Relaxed structures from a DFT study of a Ge vacancy near the interface of SiO2 on Si0.5Ge0.5(001) strained to Si

They can include metastable forms and reference structures, such as a clean host or a free molecule. Learned potentials proposed many of the starting structures, and made any amorphous part.

A periodic cell (Ge87H12O138Si178, charge -2), relaxed in HSE06:
415
Lattice="10.8886 10.8886 0 -10.8886 10.8886 0 0.5626 0.159 30.5215" pbc="T T T"
O -8.023 8.155 0.15
O 2.862 8.154 0.143
O -2.52 2.664 0.272
O -2.511 13.548 0.276
Si 1.698 7.074 0.602
Si -6.952 9.313 0.644
Si 3.939 9.309 0.633
Si -6.476 15.042 0.629
Si 4.4 15.046 0.63
Si 1.702 17.963 0.605
Si -9.567 12.108 0.709
Si 1.321 12.107 0.713
Si -3.38 7.336 0.787
Si -1.739 9.1 0.752
Si -3.6 12.416 0.781
Si 7.28 12.421 0.776
Si -3.378 18.227 0.781
Si -1.743 19.996 0.753
Si -1.451 3.774 0.863
Si -1.443 14.663 0.861
Si 2.818 5.395 1.88
Si 2.819 16.29 1.89
Si -2.582 5.482 2.031
Ge -5.266 8.215 1.959
Ge 0.135 8.215 1.978
Ge 5.622 8.214 1.952
Si -8.09 10.857 2.022
Si 2.807 10.855 2.016
Ge 5.702 13.668 2.046
Si -2.577 16.374 2.021
Ge 0.133 19.108 1.971
Si -2.594 10.811 2.134
Si 8.284 10.815 2.13
Ge -5.178 13.668 2.051
Ge 0.109 2.614 2.178
Ge 0.122 13.512 2.181
Ge -6.68 6.761 3.338
Ge 4.21 6.76 3.327
Si 1.542 4.067 3.391
Si -9.404 9.532 3.444
Si 1.492 9.533 3.442
Ge -6.682 12.267 3.371
Ge 4.209 12.264 3.37
Si 1.548 14.964 3.401
Ge -1.177 17.675 3.444
Si -3.888 4.136 3.482
Ge -1.176 6.781 3.451
Si -4.002 9.542 3.492
Si 6.881 9.543 3.488
Si -3.877 15.031 3.478
Ge 9.622 12.147 3.576
Ge -1.254 12.151 3.575
Si -8.023 8.164 4.77
Si -2.586 8.18 4.816
Si 2.874 8.164 4.766
Si -8.009 13.643 4.807
Si 2.889 13.642 4.809
Ge -5.328 16.312 4.845
Si -2.588 19.073 4.811
Si -2.581 2.75 4.872
Ge 0.182 5.377 4.856
Ge 0.156 10.797 4.943
Ge -5.356 10.888 4.874
Ge 5.535 10.889 4.876
Si -2.573 13.644 4.867
Ge 0.178 16.276 4.854
Ge 5.552 16.302 4.856
Ge 0.144 21.681 4.943
Ge -3.915 6.799 6.241
Ge 1.573 6.792 6.232
Si -6.737 9.507 6.225
Si 4.16 9.506 6.228
Ge -9.342 12.251 6.242
Ge 1.558 12.259 6.246
Si -6.697 14.966 6.245
Ge -3.913 17.699 6.241
Ge 1.56 17.686 6.239
Si -1.226 4.053 6.259
Si -1.275 9.477 6.283
Ge -3.929 12.269 6.259
Ge 6.962 12.26 6.274
Si -1.224 14.954 6.259
Si 4.191 14.953 6.269
Si -1.283 20.363 6.29
Si -2.579 5.386 7.637
Ge -5.327 8.193 7.634
Ge 5.572 8.203 7.648
Si -8.044 10.841 7.649
Si 2.856 10.844 7.65
Si -2.58 16.286 7.638
Ge 0.149 2.727 7.676
Si 2.877 5.408 7.665
Ge 0.147 8.151 7.651
Si 8.292 10.846 7.677
Si -2.598 10.854 7.655
Ge 0.154 13.627 7.67
Ge 5.587 13.636 7.694
Ge -5.312 13.65 7.666
Si 2.852 16.287 7.669
Ge 0.135 19.043 7.667
Ge -1.238 6.748 9.048
Si -3.948 9.526 9.043
Si 1.516 9.517 9.046
Ge -6.711 12.241 9.036
Si 1.55 4.058 9.058
Ge 4.207 6.803 9.081
Si 6.952 9.521 9.081
Ge -1.26 12.244 9.068
Ge 4.195 12.215 9.069
Ge 9.636 12.224 9.093
Si -3.907 14.975 9.062
Si 1.524 14.956 9.09
Si 7.004 14.959 9.087
Ge -1.249 17.642 9.071
Ge 4.18 17.686 9.064
Si 1.504 20.407 9.061
Si 8.286 8.146 10.447
Si -2.601 8.156 10.393
Ge -5.333 10.863 10.446
Ge 0.159 5.367 10.463
Si 2.851 8.209 10.465
Ge 0.133 10.839 10.462
Ge 5.571 10.846 10.514
Si -8.006 13.629 10.47
Si -2.598 13.632 10.479
Si 2.878 13.616 10.469
Si 8.327 13.625 10.526
Ge -5.282 16.294 10.487
Ge 0.115 16.253 10.517
Ge 5.591 16.296 10.458
Si 2.832 19.079 10.469
Ge 0.152 21.736 10.51
Ge 1.553 6.769 11.845
Si -1.303 9.486 11.797
Si 9.607 9.473 11.836
Si -6.748 9.566 11.848
Si -1.172 4.042 11.927
Ge -3.916 6.807 11.852
Si 4.182 9.506 11.918
Ge -9.293 12.226 11.901
Ge 1.553 12.222 11.863
Ge -3.984 12.276 11.862
Ge 6.943 12.258 11.932
Si -1.295 14.943 11.942
Si 4.227 14.946 11.869
Si -6.662 14.95 11.879
Ge -3.901 17.678 11.922
Ge 1.521 17.666 11.89
Si -2.587 5.388 13.23
Ge 0.065 8.127 13.174
Ge -5.322 8.259 13.195
Si -2.68 10.791 13.165
Si 8.268 10.778 13.24
Si 2.95 5.457 13.259
Ge 5.538 8.131 13.325
Si 2.863 10.862 13.324
Ge 0.154 13.586 13.267
Si 2.919 16.285 13.262
Ge 0.056 19.016 13.273
Ge 0.282 2.746 13.359
Si -7.943 10.909 13.367
Ge -5.385 13.579 13.359
Ge 5.555 13.66 13.393
Si -2.647 16.256 13.392
Si 1.488 9.402 14.548
Ge -1.282 12.089 14.516
Ge 9.678 12.135 14.545
Ge -1.378 6.84 14.641
Si 1.585 14.938 14.632
Ge 4.261 17.741 14.622
Si 1.489 20.371 14.569
Si 1.675 4.194 14.729
Si 6.922 9.485 14.691
Si -4.053 9.614 14.677
Si 7.038 15.009 14.737
Ge 4.37 6.611 14.835
Ge 4.161 12.252 14.836
Si -4.025 14.937 14.804
Ge -1.295 17.654 14.784
Ge -6.946 12.521 14.923
Ge 0.081 5.483 15.933
Si 2.837 8.106 15.936
Si 0.07 10.669 15.851
Si -2.548 13.496 15.943
Si 0.117 21.641 15.944
Si -2.701 8.259 16.021
Si 8.414 13.536 15.973
Si 2.81 19.064 15.978
Ge -5.069 5.694 16.095
Ge -5.357 11.03 16.14
Ge 0.244 16.261 16.059
Si 8.144 8.11 16.16
Ge 5.617 10.842 16.18
Si 3 13.864 16.21
Si -5.45 15.802 16.541
O 1.074 11.732 16.589
Si 3.096 4.04 16.697
O -9.729 11.772 16.703
Si -0.731 3.645 17.176
Si -0.829 14.48 17.179
Si 1.652 6.6 17.268
Si -6.884 9.625 17.345
Si -1.455 9.693 17.317
Si 4.228 15.475 17.331
Si 3.979 9.539 17.359
Si 9.402 9.699 17.353
Si 7.32 12.036 17.393
Si 1.833 17.455 17.37
Si -3.554 12.014 17.451
O 2.682 5.389 17.616
Si 1.016 2.156 17.695
O 2.487 2.858 17.727
Ge 6.73 6.864 17.731
Ge -3.94 7.159 17.745
Si 0.777 12.882 17.689
O 2.27 13.533 17.695
O -2.461 10.862 17.867
O 8.416 10.913 17.885
O -5.089 14.849 17.895
O 3.071 16.508 17.889
H -7.83 10.492 18.099
H 3.08 10.505 18.051
H -1.159 4.039 18.532
H -1.246 14.902 18.527
O 5.022 14.842 18.607
O 1.088 7.196 18.678
O -0.932 8.901 18.656
O 6.807 12.877 18.699
O 1.11 18.078 18.689
O -0.863 19.869 18.691
Si 5.327 8.439 18.874
Si -5.519 8.556 18.854
O -3.855 12.796 18.869
O 0.303 12.127 19.04
O 0.507 1.483 19.094
Si -4.362 14.303 19.205
Si 6.333 14.275 19.349
O -3.328 4.452 19.391
Si -0.26 7.641 19.419
Si -0.232 18.571 19.427
O -1.291 6.384 19.499
O -1.291 17.344 19.475
Si -2.874 6.004 19.627
O 5.95 9.745 19.702
O -4.871 9.831 19.694
O -3.154 15.301 19.662
Si -2.861 16.914 19.679
O -6.094 7.555 20.038
O 4.687 7.494 20.068
O -5.389 14.218 20.448
Si 0.053 1.316 20.619
Si 0.036 12.149 20.621
O 0.178 8.139 20.897
O 9.335 12.054 20.898
O 5.862 13.992 20.855
O 0.217 19.059 20.906
O -1.544 12.104 21.019
Si -5.231 10.473 21.135
O -6.188 11.766 21.071
O -3.179 6.304 21.212
Si 5.659 10.371 21.166
O -10.171 10.828 21.191
O 0.694 10.79 21.226
O 4.683 11.659 21.215
O 0.69 13.507 21.169
O -3.128 17.341 21.252
O 0.524 2.648 21.375
O 3.134 2.928 21.494
Si -6.231 13.33 21.487
O 3.278 13.832 21.506
Si -6.302 7.754 21.629
Si 4.553 7.677 21.665
Si 4.74 13.203 21.694
Si 0.032 9.441 21.831
O -3.859 10.945 21.831
O 7.06 10.866 21.774
Si 0.082 20.371 21.833
O 1.649 15.869 21.88
O 1.556 4.998 21.959
O 4.938 9.209 22.046
O -6.001 9.312 21.984
O -1.56 9.692 22.032
Si 8.609 11.145 22.035
Si 1.812 14.247 22.047
O 3.075 18.194 21.987
Si 1.725 3.377 22.142
O 3.032 7.301 22.061
O 9.39 9.732 22.094
Si -2.293 11.132 22.082
O 5.526 6.702 22.508
O -5.323 6.826 22.516
Si -3.868 6.15 22.667
Si -3.844 17.07 22.671
Si 2.363 16.994 22.794
Si 2.308 6.105 22.859
O -5.584 13.514 22.966
O -3.971 4.598 23.136
O -3.835 15.5 23.095
O 5.237 13.376 23.23
O 0.807 20.1 23.248
O 0.735 9.18 23.253
O 8.729 11.864 23.476
O 3.449 5.261 23.632
O -2.101 11.741 23.561
O 1.54 13.748 23.557
O 3.498 16.177 23.611
O 1.556 2.892 23.67
O -3.091 6.953 23.845
Si -4.659 14.395 23.948
O 1.351 17.615 23.883
O -3.167 17.893 23.896
O 1.329 6.731 23.974
Si 6.19 14.378 24.072
H 1.967 14.183 24.299
H 2.036 3.328 24.377
Si 0.691 18.991 24.407
Si 0.668 8.119 24.457
O -0.837 18.675 24.747
O -0.847 7.812 24.849
O -3.7 13.405 24.789
Si 8.122 12.116 24.939
O 7.233 13.467 24.901
Si -2.799 12.078 24.962
Si 3.962 5.104 25.137
O -5.554 15.164 25.063
Si 3.92 16.003 25.145
Si -2.283 7.23 25.213
O 5.297 15.176 25.162
Si -2.267 18.146 25.209
O -3.707 10.81 25.445
O 7.233 10.828 25.413
O 1.415 8.727 25.734
O 1.408 19.534 25.732
O 4.157 6.55 25.813
O 2.712 15.131 25.799
O 4.09 17.441 25.842
O 2.787 4.238 25.854
O 9.37 12.365 25.941
O -2.133 5.827 26.023
O -1.6 12.378 26.004
O -2.109 16.747 26.029
O -2.968 8.354 26.166
O 8.003 8.405 26.184
O -5.468 8.843 26.231
O 5.482 8.842 26.207
Si -4.018 9.558 26.43
Si 6.918 9.586 26.413
H -8.03 10.604 26.404
H 2.894 10.65 26.441
O 0.802 2.685 26.675
O 0.776 13.557 26.656
Si -6.335 7.655 26.928
Si 4.595 7.664 26.899
Si -8.733 9.428 26.927
Si 2.188 9.465 26.938
Si -0.704 2.233 27.104
Si 2.075 3.563 27.134
Si -0.726 13.126 27.127
Si 2.042 14.454 27.102
O -1.5 3.608 27.465
Si -1.881 5.189 27.487
O 3.277 8.384 27.509
O -1.487 14.521 27.484
Si -1.875 16.101 27.494
O -7.647 8.371 27.55
O -7.714 13.505 27.837
O 3.162 13.532 27.805
O -3.973 10.168 27.937
O 6.924 10.211 27.913
O -5.55 15.058 27.908
O 5.34 15.057 27.923
O -5.455 6.847 28.033
O 5.445 6.854 28.027
O 1.077 20.81 28.031
O 1.657 4.746 28.136
O 1.12 9.941 28.063
O 1.628 15.639 28.104
O -0.658 6.019 28.182
O -0.667 16.935 28.208
O -3.246 5.369 28.33
O -0.536 12.046 28.329
O 10.344 12.044 28.311
O -5.459 12.359 28.276
O 5.394 12.363 28.287
O -3.249 16.263 28.322
Si -6.271 13.731 28.52
Si 4.593 13.743 28.52
Si -4.83 16.354 28.595
Si 6.06 16.351 28.603
Si 11.024 10.758 29.045
Si -4.707 11.122 29.017
Si 6.172 11.133 29.009
Si 0.605 5.523 29.076
Si 0.142 10.757 29.062
Si 0.604 16.415 29.075
O -0.958 9.738 29.691
O 9.925 9.755 29.697
O 1.428 6.711 29.796
O -5.778 10.228 29.843
O 5.118 10.213 29.826
O 1.445 17.588 29.797
H -3.109 7.249 29.88
H -3.108 18.144 29.873
O -3.613 11.79 29.991
O 7.26 11.803 29.986
O 0.008 4.486 30.145
O -6.444 14.055 30.094
O 4.404 14.075 30.092
O 0.018 15.367 30.139
H 2.498 13.145 30.244
O -5.099 16.277 30.196
O 5.792 16.276 30.205
H 2.516 2.286 30.278
O -9.909 11.248 30.325
O 0.948 11.24 30.369
